Calculated properties

Task: estimate the r2SCAN meta-GGA result for an O vacancy holding one H (charge 0; as H on metal; the missing O was bonded to 2 Ga and 1 Zn; nearest metals Ga at 1.6 Å, Zn at 1.8 Å, Ga at 3.0 Å, Zn at 3.3 Å and Ga at 3.4 Å) in amorphous Ga-Zn mixed oxide with a molar Ga-to-Zn ratio of 2:1 (remark: not checked against measurements; a learned potential made the glass; this form is never the stable one in HSE06).
Answer: standard deviation of the full EPR spectrum due to In, Ga and H hyperfine splittings 65.3 mT, standard deviation σ of the entire In, Ga and H hyperfine pattern in ESR after removing the nucleus with the largest contribution 33.0 mT and fractional spin participation ratio in a supercell of approximately 170 atoms 0.045